Computed values

α-cristobalite SiO2(101) surface with 4.9 single silanol groups per nm², C atom (in C7H12NZr; bonded to 3 H and N; one of 2 alike) of the adsorbed product of the step O-Zr(C5H5)(NMe2)2* → O-ZrH(C5H5)(NMe2)* + MeN=CH2 (earlier: ZrCp(NMe2)3 binds at O-H and loses NMe2 as HNMe2), coverage 0.61 per nm²
functional: PBEsol ΔSCF on r²SCAN+rVV10 geometries
remark: not checked against measurements; the product may have lower forms
C 1s core-level shift (CLS) referenced to C with 3 H and one N as bonded neighbors in an isolated ZrCp(NMe2)3 molecule: 0.04 eV

adsorbate-free Ru(0001), C atom (in C8H10O2Ru; bonded to O and Ru, and to 3 Ru of the surface; one of 2 alike) of the adsorbed product of the step Ru(dmbd)(CO)3 → Ru(dmbd)(CO)2* + CO* (dmbd = 2,3-dimethylbutadiene), coverage 0.99 per nm²
functional: RPBE ΔSCF on r²SCAN+rVV10 geometries
remark: not checked against measurements; the product may have lower forms
C 1s core-level shift (work function of the adsorbate-free surface added) with respect to C bound to O and Ru in gaseous Ru(dmbd)(CO)3: -2.65 eV

bare (-111) surface of monoclinic ZrO2, C atom (bonded to H and 2 C; one of 3 alike) of intact adsorbed pyridine, coverage 0.75 per nm²
functional: HSE06 ΔSCF on r²SCAN+rVV10 geometries
remark: not checked against measurements
core-level C 1s binding-energy shift (relative to C bonded to H and 2 C in gaseous pyridine, 1.39 and 1.39 Å from its heavy neighbours): 0.15 eV

adsorbate-free Mo(110), C atom (in C12H11Mo; bonded to H, 2 C and Mo, and to Mo of the surface; C-C 1.43 to 1.47 Å, C-Mo 2.47 Å, C-surface Mo 2.70 Å) of reacted Mo(C6H6)2 (split into C12H11Mo (on Mo) and H (on Mo)), coverage 0.89 per nm²
functional: r²SCAN ΔSCF on r²SCAN+rVV10 geometries
remark: not checked against measurements; other products may be lower
core-level C 1s binding-energy shift (relative to C bonded to H, 2 C and Mo in gaseous Mo(C6H6)2, after adding the adsorbate-free surface's work function): -1.07 eV
initial-state part of the C 1s shift (relative to C bonded to H, 2 C and Mo in gaseous Mo(C6H6)2, after adding the adsorbate-free surface's work function): 1.32 eV
final-state (screening) part of the C 1s shift (relative to C bonded to H, 2 C and Mo in gaseous Mo(C6H6)2, after adding the adsorbate-free surface's work function): -2.39 eV

O-covered Ir(111) (0.25 ML, fcc sites, 2×2), C atom (bonded to 4 C) of intact adsorbed dicobalt hexacarbonyl tert-butylacetylene, coverage 0.98 per nm²
functional: RPBE ΔSCF on r²SCAN+rVV10 geometries
remark: not checked against measurements; at best metastable, as a reacted form is lower
core-level C 1s binding-energy shift (relative to C bonded to 4 C in gaseous CCTBA, after adding the adsorbate-free surface's work function): -0.56 eV

H/Si(100)-(2×1) (1 ML, one H per dimer atom), C atom (in C3H7O; bonded to 3 H and C; one of 2 alike) of reacted acetone (turned into C3H7O (with H from the slab, on Si)), coverage 0.85 per nm²
functional: HSE06 ΔSCF on r²SCAN+rVV10 geometries
remark: not checked against measurements; other products may be lower
core-level C 1s binding-energy shift (relative to C bonded to 3 H and C in gaseous acetone): -1.70 eV

adsorbate-free Cu(111), C atom (bonded to 3 H and C) of intact adsorbed EtSH, coverage 1.14 per nm²
functional: RPBE ΔSCF on r²SCAN+rVV10 geometries
remark: not checked against measurements; the hole is probably overscreened in this small cell
core-level C 1s binding-energy shift (relative to C bonded to 3 H and C in gaseous EtSH, after adding the adsorbate-free surface's work function): -1.09 eV

Si3N4(0001) (β phase, OH: 6.0 nm⁻², NH: 6.0 nm⁻²), C atom (in C8H25HfN4; bonded to 3 H and N; C-N 1.44 Å; one of 6 alike) of reacted Hf(NMe2)4 (turned into C8H25HfN4 (with H from the slab, on O)), coverage 0.67 per nm²
functional: PBEsol ΔSCF on r²SCAN+rVV10 geometries
remark: not checked against measurements; the surface is metastable, as it has a lower form; other products may be lower
C 1s core-level shift with respect to C bound to 3 H and N in gas-phase Hf(NMe2)4: -0.30 eV

clean α-Al2O3(0001), C atom (in C4H10Ga; bonded to 2 H, C and Ga) of reacted GaEt3 (split into C4H10Ga (on Al and O) and C2H5 (on Al)), coverage 0.73 per nm²
functional: HSE06 ΔSCF on r²SCAN+rVV10 geometries
remark: not checked against measurements; other products may be lower
core-level C 1s binding-energy shift (relative to C bonded to 2 H, C and Ga in gaseous GaEt3): 0.26 eV

am-InGaZnO4 with a surface OH concentration of 6.9 per nm², C atom (bonded to 2 H, C and S) of intact adsorbed EtSH, coverage 0.86 per nm²
functional: r²SCAN ΔSCF on r²SCAN+rVV10 geometries
remark: not checked against measurements; one small patch, and a learned potential made the glass; the surface is metastable, as it has a lower form
core-level C 1s binding-energy shift (relative to C bonded to 2 H, C and S in gaseous EtSH): -0.75 eV
initial-state part of the C 1s shift (relative to C bonded to 2 H, C and S in gaseous EtSH): 0.60 eV
final-state (screening) part of the C 1s shift (relative to C bonded to 2 H, C and S in gaseous EtSH): -1.35 eV

hydroxylated m-HfO2(-111) slab with 2.3 singly coordinated and 2.3 bridge-bonded OH groups per nm² of surface, C atom (in C6H16HfN2; bonded to 2 H, N and C; C-N 1.45 Å, C-C 1.52 Å) of the adsorbed product of the step O-H* + O-Hf(NEtMe)3* → (O)2Hf(NEtMe)2* + HNEtMe (earlier: Hf(NEtMe)4 binds at O-H and loses NEtMe as HNEtMe), coverage 0.76 per nm²
functional: HSE06 ΔSCF on r²SCAN+rVV10 geometries
remark: not checked against measurements; the product may have lower forms
EB(C 1s) − EB(C 1s of C bonded to 2 H, N and C in gas-phase Hf(NEtMe)4): -0.10 eV

4H-SiC, point defect Mg_Si, 4H polytype, charge -2, on the Si site with 4 C at 1.88 to 1.89 Å, atom: C with 3 Si at 1.81 Å and 1 Mg at 2.08 Å, 2.1 Å from the defect
functional: r²SCAN ΔSCF
remark: such values missed their lab check
ΔEB(C 1s) relative to the same site in the perfect lattice: -2.02 eV
C 1s binding energy minus its site-averaged value in the defect-free lattice: -2.04 eV
C 1s BE shift due to initial-state effects, relative to the same lattice site in the pristine bulk: -2.03 eV
final-state relaxation contribution to the C 1s BE shift from the perfect-lattice value at the same site: 0.01 eV

adsorbate-free (111) surface of CoSi2 with Si/Co/Si as its top three atomic layers, C atom (in C2H6N; bonded to 3 H and N; one of 2 alike) of reacted Sn(NMe2)4 (split into C6H18N3Sn (on Co and Si) and C2H6N (on Si)), coverage 0.91 per nm²
functional: PBEsol ΔSCF on r²SCAN+rVV10 geometries
remark: not checked against measurements; other products may be lower
vacuum-referenced C 1s binding-energy shift (using the adsorbate-free surface work function) relative to C bonded to 3 H and N in gaseous Sn(NMe2)4: -0.46 eV